According to r2SCAN+rVV10, SrZn2Sb2 [P-3m1] has a reflectance at 450 nm of 47 %, a reflectance at 550 nm of 45 %, a reflectance at 633 nm of 42 % and a reflectance at 650 nm of 42 %.
At the r²SCAN level, Zr3Sn4Sb2 [C2] shows an interband contribution to ε_2 at 3 eV of 18 and an interband contribution to ε_2 at 5 eV of 14.
According to r²SCAN, triclinic Sc₄ZrIn₂ [P1̄] has a Sc 3d PDOS per atom integrated over occupied states of 1.8, an occupied Sc 3d band center relative to the Fermi level of -1.09 eV, a Zr 4d PDOS per atom integrated over occupied states of 3.2, an occupied Zr 4d band center relative to the Fermi level of -1.16 eV, an In 5s PDOS per atom integrated over occupied states of 1.2 and an occupied In 5s band center relative to the Fermi level of -5.85 eV.
At the r²SCAN level, monoclinic BaIrIn [P2₁/c] shows an interband contribution to ε_2 at 3 eV of 10 and an interband contribution to ε_2 at 5 eV of 5.0.
At the HSE level, C16H19BrN2O [P-1] shows a theoretical smallest direct gap of 4.28 eV and a theoretical band gap with SOC of 4.22 eV.
According to r²SCAN, monoclinic PbEuF₇ [P2₁] has a heat of formation of -2.9 eV/atom.
At the r2SCAN+U level, trigonal NiIrTeO₆ [P3̄1c] shows a Drude plasma energy ħΩ_p of 1.26 eV, a root-mean-square Fermi velocity of 1.44 ×10⁵ m/s, a bulk resistivity × electron mean free path of 49.4 ×10⁻¹⁶ Ω m², a minimum plasma frequency of 0.60 eV, a highest plasma frequency ω_p in any direction of 1.48 eV and a ρ × λ (best axis) of 37.0 ×10⁻¹⁶ Ω m².
At the r²SCAN level, Rb3Ca2F7 [I4/mmm] shows an average atomic basin volume of rubidium from Bader analysis of 26.6 Å^3, an average atomic basin volume of calcium from Bader analysis of 11.2 Å^3 and an average atomic basin volume of fluorine from Bader analysis of 17.2 Å^3.